Computed values

monoclinic AgHg2InSe4 [Cm, no. 8]
functional: PET-OMat-S (machine-learned potential)
G_VRH: 13.35 GPa
Young's modulus E in the Hill approximation: 36.07 GPa
maximum zone-centre phonon frequency ω_max of the modelled cell: 193.7 1/cm
Poisson's ratio νH in the Hill approximation: 0.351
vL (polycrystal): 2.987 km s⁻¹
aggregate shear-wave velocity VS: 1.431 km s⁻¹

HfWGeSi3 [P4mm]
functional: PET-OMAD-S (machine-learned potential)
G_VRH: 110.7 GPa
Young's modulus E in the Hill approximation: 271.1 GPa
c11: 252.1 GPa
c12: 125.9 GPa
c13: 97.74 GPa
c33: 332.6 GPa

tetragonal Ca4AsSe2Cl [I4/mmm, no. 139]
functional: PET-MAD-S 1.6 (machine-learned potential)
G_VRH: 31.06 GPa
Young's modulus E in the Hill approximation: 75.37 GPa
c11: 107.4 GPa
c12: 17.54 GPa
c13: 17.48 GPa
c33: 78.37 GPa

orthorhombic InGa2As3 [Imm2, no. 44]
functional: PET-OMAD-S (machine-learned potential)
G_VRH: 30.33 GPa
Young's modulus E in the Hill approximation: 77.61 GPa
Poisson's ratio νH in the Hill approximation: 0.280
empirically estimated Vickers hardness: 4.579 GPa
vL (polycrystal): 4.276 km s⁻¹
aggregate shear-wave velocity VS: 2.365 km s⁻¹

trigonal BaMgS2O8 [P-3m1, no. 164]
functional: MACE-MPA-0 (machine-learned potential)
G_VRH: 29.25 GPa
Young's modulus E in the Hill approximation: 74.65 GPa
c11: 110.8 GPa
c12: 54.02 GPa
c13: 28.40 GPa
c33: 75.37 GPa

Au6Sb3Te2Se [Cm]
functional: PET-OMAD-S (machine-learned potential)
G_VRH: 19.86 GPa
Young's modulus E in the Hill approximation: 55.27 GPa
maximum zone-centre phonon frequency ω_max of the modelled cell: 149.4 1/cm
enthalpy of mixing ΔH_mix from the R3m end members Au2SbTe and Au2SbSe: 3.826 meV/atom
Poisson's ratio νH in the Hill approximation: 0.392
vL (polycrystal): 3.116 km s⁻¹

rhombohedral KLi2As [R-3m, no. 166]
functional: PET-OMAD-S+D3(BJ) (machine-learned potential)
G_VRH: 20.95 GPa
Young's modulus E in the Hill approximation: 48.28 GPa
c11: 83.19 GPa
c12: 12.09 GPa
c13: 2.11 GPa
c33: 32.95 GPa

cubic MgTaF6 [Fm-3m, no. 225]
functional: PET-OMat-S (machine-learned potential)
G_VRH: 23.92 GPa
Young's modulus E in the Hill approximation: 64.93 GPa
c11: 182.1 GPa
c12: 22.54 GPa
c44: 7.35 GPa
Poisson's ratio νH in the Hill approximation: 0.357

tetragonal Fr2AsOCl5 [I4mm, no. 107]
functional: PET-MAD-S 1.6 (machine-learned potential)
G_VRH: 9.01 GPa
Young's modulus E in the Hill approximation: 23.69 GPa
c11: 34.55 GPa
c12: 10.44 GPa
c13: 17.83 GPa
c33: 31.89 GPa

trigonal CaAl2Si2O8 [P-3, no. 147]
functional: rigid-ion Morse (force field)
G_VRH: 50.28 GPa
Young's modulus E in the Hill approximation: 131.2 GPa
c11: 198.3 GPa
c12: 97.99 GPa
c13: 59.61 GPa
c33: 184.1 GPa
experiment: CaAl2Si2O8 (Ca-feldspar, P-1): Young's modulus 99 GPa; CaAl2Si2O8 (anorthite, P-1): shear modulus 39.9 GPa (298 K, Voigt-Reuss-Hill average)

Sn3Ge3Si4 [R3m]
functional: PET-OMat-S (machine-learned potential)
G_VRH: 35.27 GPa
Young's modulus E in the Hill approximation: 87.37 GPa
c11: 105.6 GPa
c12: 31.59 GPa
c13: 27.14 GPa
c33: 118.8 GPa

orthorhombic ordered LuScS2Br0.5Cl1.5 [Fmm2, no. 42]
functional: rVV10
G_VRH: 20.03 GPa
Young's modulus E in the Hill approximation: 49.62 GPa
maximum zone-centre phonon frequency ω_max of the modelled cell: 345.6 1/cm
enthalpy of mixing ΔH_mix from the Pmm2 end members LuScS2Br2 and LuScS2Cl2: 3.394 meV/atom
Poisson's ratio νH in the Hill approximation: 0.239

YZrZn6 [P-6m2]
functional: MACE-MPA-0 (machine-learned potential)
G_VRH: 30.66 GPa
Young's modulus E in the Hill approximation: 80.96 GPa
c11: 101.2 GPa
c12: 63.28 GPa
c13: 49.97 GPa
c33: 152.2 GPa

Cu2Al7 [P-31m]
functional: EAM (force field)
G_VRH: 36.04 GPa
Young's modulus E in the Hill approximation: 96.19 GPa
c11: 148.8 GPa
c12: 73.96 GPa
c13: 66.70 GPa
c33: 159.2 GPa

monoclinic ordered Cd0.25Hg0.5Zn0.25S0.75Se0.25 [Pm, no. 6]
functional: GGA-PBEsol
G_VRH: 18.62 GPa
Young's modulus E in the Hill approximation: 50.68 GPa
maximum zone-centre phonon frequency ω_max of the modelled cell: 304.8 1/cm
enthalpy of mixing ΔH_mix from the Pm end members Cd3ZnS3Se and Hg3ZnS3Se: 0.745 meV/atom
Poisson's ratio νH in the Hill approximation: 0.361
vL (polycrystal): 3.642 km s⁻¹

Pd6InSn [Fm-3m]
functional: PET-OMat-S (machine-learned potential)
G_VRH: 45.67 GPa
Young's modulus E in the Hill approximation: 123.7 GPa
c11: 176.3 GPa
c12: 124.2 GPa
c44: 66.52 GPa
Poisson's ratio νH in the Hill approximation: 0.354